With vdW-DF-C09, we obtain for Ti2NbNi3Cu3Al3 (Imm2, orthorhombic) (at 20 GPa) an electronic density of states near the Fermi level (within about 0.4 eV) of 0.339 states/eV per atom.
With DFT (PBEsol), we obtain for Ba4Au2AsP (P2/m, monoclinic) (remark: doubtful) an a-axis lattice constant of 7.872 angstrom.
With DFT (r2SCAN), we obtain for ZnSc2SnN4 (Pm, monoclinic) (in the ZnGa2SnN4 lattice) an avg. NN distance rNN of 1.983 angstrom and a mean distance between the scandium site and the 4 closest atoms of 2.019 angstrom.
Calculations on Ta2MnCuPt12 (I4/mmm, tetragonal) ((001) biaxial strain, ε = -1%) with DFT (r2SCAN) yield an electronic density of states near the Fermi level (within about 0.4 eV) of 0.572 states/eV per atom, a spin polarisation near the Fermi level of 6.41 % and a maximum site-projected spin moment of 4.134 μB.
Calculations on BaO (Pm-3m) (on the lattice of SrO) with hybrid DFT (HSE06) yield a calculated min. direct gap of 2.963 eV and a direction-averaged hole mass mh (harmonic mean) of 0.792 mₑ. In the lab, unstrained BaO (NaCl type, Fm-3m) shows a smallest direct gap of 3.98 eV (single crystal, 2 K, direct gap at X point).
Calculations on fcc Ar (Fm-3m) (at 4 GPa) with rVV10 (remark: doubtful) yield a direction-averaged hole mass mh (harmonic mean) of 1.480 mₑ.
With hybrid DFT (HSE06), we obtain for SnMoSe4 (Cm) (at 8 GPa) an electronic density of states near the Fermi level (within about 0.2 eV) of 0.238 states/eV per atom.
With vdW-DF-cx, we obtain for SrWF6 (Fm-3m, cubic) (relaxed from Fm-3m) a lowest zone-centre optic mode frequency (negative when imaginary) of -65.36 cm-1.
With DFT (PBEsol), we obtain for FeRh4In5 (P4/mmm, tetragonal) a formation energy per atom of -0.28 eV per atom.
Calculations on ScWN3 (C2/m, monoclinic) with DFT (r2SCAN) yield a formation energy per atom of -1.10 eV per atom.
Calculations on CuGa2PS2 (I-4m2, tetragonal) (+4.5% strain applied along the [001] axis) with DFT (PBEsol) yield an electron band mass of 0.11 mₑ.
With DFT (r2SCAN), we obtain for TaZnCd2In3 (C2/m) an electronic density of states near the Fermi level (within about 0.2 eV) of 0.244 states/eV per atom.
Calculations on Au2GeS3 (Imm2) with DFT-LDA (remark: doubtful: it includes the strain energy of another functional's geometry) yield a formation energy per atom of -0.10 eV per atom.
With BEEF-vdW, we obtain for Lu2Co3NiSi4 (Ibam, orthorhombic) (Ibam ordered phase, 25% dissimilar pairs) (remark: doubtful: it includes the strain energy of another functional's geometry) a formation energy per atom of -0.75 eV per atom.
With WC, we obtain for ZrPdSi (Pnma, orthorhombic) (remark: doubtful: it includes the strain energy of another functional's geometry) a formation energy per atom of -1.07 eV per atom.
With DFT (r2SCAN), we obtain for C7H5BrS2 (P2_1, monoclinic) a direction-averaged hole mass mh (harmonic mean) of 2.516 mₑ.
With vdW-DF-cx, we obtain for a sheet of Ge2SeTe (-0.75% biaxial strain in its plane) (remark: doubtful) an ionization energy of 4.32 eV.
With PET-OMat-S (machine-learned potential), we obtain for Co3Fe (P63/mmc) a formation energy per atom of 0.02 eV per atom.
Calculations on HfVSe3Te (Pm, monoclinic) (FM) with HSEsol yield a calculated VBM–CBM gap of 0.00 eV.
With DSH, we obtain for F (I4/m) (at 2 GPa) a calculated min. direct gap of 12.77 eV.
With DFT (r2SCAN), we obtain for Nb5Au3 (P4/mmm) (remark: without LO-TO splitting) a highest-frequency Γ mode without LO–TO splitting of 237 cm-1.
Calculations on Hf3ZrO8 (P-4m2, tetragonal) ((001) biaxial strain, ε = -2%) with GLLB-SC (remark: doubtful) yield a direction-averaged hole mass mh (harmonic mean) of 1.466 mₑ.
Calculations on Sb2O3 (P2_1/m, monoclinic) (at 8 GPa) with HSE06+D3(BJ) yield a calculated VBM–CBM gap of 3.01 eV. When Sb2O3 (phase not stated) at ambient pressure is measured, the band gap is 4.2 eV.
Calculations on Y2ScGaN4 (I-4m2, tetragonal) with DFT (PBEsol) yield a formation energy per atom of -1.38 eV per atom.
With AM05, we obtain for TiCo6Al5 (Cmmm, orthorhombic) (remark: doubtful: it includes the strain energy of another functional's geometry) a formation energy per atom of -0.63 eV per atom.
With HSE06+D3, we obtain for C6H8N10O10 (P-1) (at 1.5 GPa) a calculated min. direct gap of 3.451 eV.
With AM05, we obtain for HfFe2Pd9 (P4/mmm) a net magnetic moment μ of 0.72 μB per atom.
With DFT (PBEsol), we obtain for Cr3Al2B2 (Cmmm) (+2% biaxial strain in the (001) plane) (remark: not the ground state) an electronic density of states near the Fermi level (within about 0.2 eV) of 0.662 states/eV per atom, a spin polarisation near the Fermi level of -12.89 %, a maximum site-projected spin moment of 2.123 μB, a strain energy of 10.01 meV atom⁻¹ and a mean in-plane stress σ∥ (positive = tensile) of 7.544 GPa.
With vdW-DF-cx, we obtain for ZrPt8 (I4/mmm) an electronic density of states near the Fermi level (within about 0.2 eV) of 0.935 states/eV per atom.
Calculations on Pb2CoSbO6 (Fm-3m, cubic) with PET-OMat-S (machine-learned potential) (remark: without LO-TO splitting) yield a highest-frequency Γ mode without LO–TO splitting of 704 cm-1.
Calculations on brannerite-type ZnV2O6 (C2/m, monoclinic) ((010) biaxial strain, ε = -3%) with DFT (PBEsol) yield a direction-averaged hole mass mh (harmonic mean) of 1.166 mₑ, a strain energy of 10.08 meV atom⁻¹ and a mean in-plane stress σ∥ (positive = tensile) of -5.231 GPa.
With MACE-MPA-0 (machine-learned potential), we obtain for FeCu7 (Fm-3m, cubic) a V/N of 12.1 Å3/atom.